First-principles data

Task: estimate the r2SCAN meta-GGA result for SbSe2 (C2/m).
Answer: ε_∞ (r2SCAN) 14.31

Task: estimate the r2SCAN meta-GGA result for LaFe3IrSb12 (R-3).
Answer: ε_∞ (r2SCAN) 27.36

Q: What does r2SCAN meta-GGA give for CsGeH₃ (P2₁/m, No. 11)?
A: The ε_∞ (r2SCAN) is 3.31.

Task: estimate the r2SCAN meta-GGA result for Na₂S₃ (disodium trisulfide) (Pnma, No. 62).
Answer: ε_∞ (r2SCAN) 4.44

Task: estimate the r2SCAN meta-GGA result for the cesium aluminum titanium oxide CsAlTiO₄ (F4̄3m, No. 216).
Answer: ε_∞ (r2SCAN) 2.71

Task: estimate the r2SCAN meta-GGA result for V2O5 (Cc).
Answer: ε_∞ (r2SCAN) 5.34
Measurements on V2O5 (Pmmn) find an electronic permittivity of 4.

Task: estimate the r2SCAN meta-GGA result for AuCl (aurous chloride) (P3₂21, No. 154).
Answer: ε_∞ (r2SCAN) 3.94

Task: estimate the r2SCAN meta-GGA result for CsNaCaI₃Br (Pnma, No. 62).
Answer: ε_∞ (r2SCAN) 3.10

Q: What does r2SCAN meta-GGA give for Fr₂GeO₃ (C2/m, No. 12)?
A: The ε_∞ (r2SCAN) is 2.99.

Q: What does r2SCAN meta-GGA give for BeB4S7 (C2)?
A: The ε_∞ (r2SCAN) is 6.47.

Q: What does r2SCAN meta-GGA give for Cs₂RbGaOS₂ (P2₁/c, No. 14)?
A: The ε_∞ (r2SCAN) is 3.36.

Task: estimate the r2SCAN meta-GGA result for Sc₂S₃ (discandium trisulfide) (Cmc2₁, No. 36).
Answer: ε_∞ (r2SCAN) 7.21